compound & space group & method & result \\
\hline
InPtMg2La & I4mm & DFT (r2SCAN) & worst-axis ρ_0λ 26.1 ×10⁻¹⁶ Ω m² \\
Zn22Zr & Fd-3m & DFT (r2SCAN) & E_form -0.08 eV atom⁻¹ \\